Simulation summary

PBE+D3(BJ) run on Na3LiCl4 [Pm-3m] (remark: doubtful: the cell and its end members may not have kept one structure) finished: NaCl–LiCl mixing energy (Fm-3m endmembers as reference) = 30.56 meV per atom